| Compound | Symmetry | Case | Functional | Debye temperature derived from elastic moduli [K] |
|---|---|---|---|---|
| IrSnSe4 | P2/m | - | rVV10 | 222.0 |
| Al2SnTe | I-42d | on the lattice of Al2SnSe | PBEsol | 246.3 |
| monoclinic LuSr$_{2}$AsO$_{6}$ | C2/m | fixed Sr$_{2}$LuSbO$_{6}$ cell | r2SCAN | 436.1 |
| monoclinic Al$_{4}$NP$_{2}$As | Pm | - | GFN1-xTB (tight binding) | 433.2 |
| tetragonal TaGe$_{2}$ | I4/mmm | - | PET-OMat-S (machine-learned potential) | 374.0 |
| monoclinic AlIn$_{2}$N$_{2}$As | Cm | - | PET-MAD-S 1.6 (machine-learned potential) | 375.9 |
| orthorhombic Ni$_{7}$PtB$_{4}$ | Cmm2 | - | PBEsol | 487.4 |
| MgCd3SeTe3 | R3m | - | PBEsol | 172.2 |
| monoclinic Ga$_{4}$NP$_{2}$As | Pm | - | PET-OMAD-S (machine-learned potential) | 393.9 |
| tetragonal AlRbS$_{2}$ | P4$_{2}$/m | - | PET-OMat-S+D3(BJ) (machine-learned potential) | 162.3 |
| orthorhombic La$_{3}$MgN | Pmmm | - | r2SCAN | 230.1 |
| orthorhombic Ga$_{2}$InZnBa | Imm2 | - | r2SCAN | 249.6 |
| orthorhombic RhW | Pmma | - | HSE06 | 441.3 |
| orthorhombic PbCu$_{2}$Te$_{3}$ | Imm2 | at 2 gigapascals | PBEsol | 148.8 |
| tetragonal Ni$_{2}$IrTa | P4/mmm | - | PBEsol | 411.7 |
| rhombohedral Zn$_{2}$HgBeSe$_{4}$ | R3m | - | PBEsol | 240.6 |
| orthorhombic B$_{3}$AlSb$_{4}$ | Amm2 | - | PET-OMat-S (machine-learned potential) | 355.6 |
| monoclinic CaO$_{6}$Cl$_{2}$ | C2/c | - | PBEsol | 323.5 |
| monoclinic InSn$_{2}$Te$_{4}$ | P2/m | - | r2SCAN | 184.4 |
| trigonal SnFr$_{2}$H$_{6}$ | P$\bar{3}$m1 | - | r2SCAN | 165.3 |
| monoclinic In$_{4}$NP$_{2}$As | Pm | - | PET-OMAD-S (machine-learned potential) | 267.6 |
| tetragonal ZrMgN$_{2}$ | I4$_{1}$/amd | - | LDA | 775.7 |
| orthorhombic CuAu$_{3}$ | Pmmn | - | PBEsol | 162.6 |
| tetragonal Ga$_{4}$C$_{2}$SSe | I$\bar{4}$ | - | PBEsol | 443.3 |